Calculated properties

* Co* on Co/Si-terminated CoSi(100), 1.17 nm² surface supercell: optB88-vdW//rev-vdW-DF2 (remark: not checked against measurements; lies above a mixture of thinner and denser layers in rev-vdW-DF2) average formation energy per adsorbate with respect to solid Co, 17.9 adsorbates/nm² 0.41 eV
* an adlayer of atomic N on Al-terminated NiAl(100), 1.0 nm² cell: r2SCAN+rVV10//rev-vdW-DF2 (remark: not checked against measurements) average formation energy per adsorbed species at 1.0 per square nanometre, relative to N2 in the gas phase -1.66 eV, average formation energy per adsorbed species at 4.0 per square nanometre, relative to N2 in the gas phase -1.72 eV
* an adlayer of BH on Ir(111), 1.03 nm² cell: rev-vdW-DF2 adsorbate formation energy averaged over the layer, 1.0 nm⁻², with chemical potentials set by BH3(g) and H2(g) -2.21 eV, adsorbate formation energy averaged over the layer, 3.9 nm⁻², with chemical potentials set by BH3(g) and H2(g) -2.19 eV, adsorbate formation energy averaged over the layer, 7.8 nm⁻², with chemical potentials set by BH3(g) and H2(g) -2.17 eV, adsorbate formation energy averaged over the layer, 9.7 nm⁻², with chemical potentials set by BH3(g) and H2(g) -2.15 eV, adsorbate formation energy averaged over the layer, 11.6 nm⁻², with chemical potentials set by BH3(g) and H2(g) -2.12 eV, adsorbate formation energy averaged over the layer, 13.6 nm⁻², with chemical potentials set by BH3(g) and H2(g) -2.10 eV
* an adlayer of NH2 on Rh(111), 1.01 nm² cell: RPBE//rev-vdW-DF2 (remark: at best metastable in rev-vdW-DF2) adsorbate formation energy averaged over the layer, 12.9 nm⁻², with chemical potentials set by NH3(g) and H2(g) 0.84 eV
* an adlayer of (CH3)3CN on Si-terminated hexagonal MoSi2(10-11), 1.78 nm² cell: optB88-vdW//rev-vdW-DF2 (remark: not checked against measurements) adlayer energy of formation normalized per adsorbate, 0.6 adsorbates per nm², reference gases CH4, NH3 and H2 1.56 eV, adlayer energy of formation normalized per adsorbate, 1.1 adsorbates per nm², reference gases CH4, NH3 and H2 1.56 eV, adlayer energy of formation normalized per adsorbate, 1.7 adsorbates per nm², reference gases CH4, NH3 and H2 1.57 eV, adlayer energy of formation normalized per adsorbate, 2.2 adsorbates per nm², reference gases CH4, NH3 and H2 1.58 eV, adlayer energy of formation normalized per adsorbate, 2.8 adsorbates per nm², reference gases CH4, NH3 and H2 1.70 eV, adlayer energy of formation normalized per adsorbate, 3.4 adsorbates per nm², reference gases CH4, NH3 and H2 1.90 eV
* NH-covered Si-terminated C49-TiSi2(021) surface (cell axes a < c < b), 1.36 nm² surface supercell: optB88-vdW//rev-vdW-DF2 (remark: not checked against measurements; the surface itself rearranges; a forced packing, past saturation) adsorbate formation energy averaged over the layer, 16.2 nm⁻², with chemical potentials set by NH3(g) and H2(g) -0.34 eV
* NH2 adlayer on the Si-terminated TiSi(210) surface (b < c < a), 0.97 nm² surface supercell: rev-vdW-DF2 (remark: not checked against measurements; the surface itself rearranges; at best metastable in rev-vdW-DF2) adsorbate formation energy averaged over the layer, 14.4 nm⁻², with chemical potentials set by NH3(g) and H2(g) -0.11 eV
* an adlayer of CH3C on Al-terminated γ-TiAl(110), 1.37 nm² cell: optB88-vdW//rev-vdW-DF2 (remark: not checked against measurements) adsorbate formation energy averaged over the layer, 0.7 nm⁻², with chemical potentials set by CH4(g) and H2(g) 1.43 eV, adsorbate formation energy averaged over the layer, 2.9 nm⁻², with chemical potentials set by CH4(g) and H2(g) 1.42 eV, adsorbate formation energy averaged over the layer, 4.4 nm⁻², with chemical potentials set by CH4(g) and H2(g) 1.57 eV, adsorbate formation energy averaged over the layer, 5.8 nm⁻², with chemical potentials set by CH4(g) and H2(g) 1.72 eV, adsorbate formation energy averaged over the layer, 7.3 nm⁻², with chemical potentials set by CH4(g) and H2(g) 1.84 eV
* Al3Ti(110)-Al surface carrying an atomic N adlayer, 1.4 nm² surface supercell: rev-vdW-DF2 (remark: not checked against measurements) average formation energy per adsorbed species at 0.7 per square nanometre, relative to N2 in the gas phase -1.36 eV
* IrAl(110) (Al/Ir termination) with a cyclopentadienyl adlayer, 1.79 nm² surface supercell: rev-vdW-DF2 (remark: not checked against measurements; lies above a mixture of thinner and denser layers in rev-vdW-DF2) adsorbate formation energy averaged over the layer, 3.4 nm⁻², with chemical potentials set by CH4(g) and H2(g) 5.04 eV
* an adlayer of atomic Ir on Si-terminated IrSi(011) (axes b < a < c), 1.57 nm² cell: r2SCAN+rVV10//rev-vdW-DF2 (remark: not checked against measurements; the surface itself rearranges; lies above a mixture of thinner and denser layers in rev-vdW-DF2; may be far too high, as forms that rebuild the surface were set aside) average formation energy per adsorbate with respect to solid Ir, 10.2 adsorbates/nm² 0.83 eV, average formation energy per adsorbate with respect to solid Ir, 12.7 adsorbates/nm² 0.74 eV
* OH-covered Ru/Si-terminated RuSi(110) in the CsCl structure, 0.97 nm² surface supercell: r2SCAN+rVV10//rev-vdW-DF2 (remark: not checked against measurements) adsorbate formation energy averaged over the layer, 1.0 nm⁻², with chemical potentials set by H2O(g) and H2(g) -0.41 eV, adsorbate formation energy averaged over the layer, 4.1 nm⁻², with chemical potentials set by H2O(g) and H2(g) -0.47 eV, adsorbate formation energy averaged over the layer, 6.2 nm⁻², with chemical potentials set by H2O(g) and H2(g) -0.52 eV, adsorbate formation energy averaged over the layer, 8.2 nm⁻², with chemical potentials set by H2O(g) and H2(g) -0.52 eV, adsorbate formation energy averaged over the layer, 10.3 nm⁻², with chemical potentials set by H2O(g) and H2(g) -0.48 eV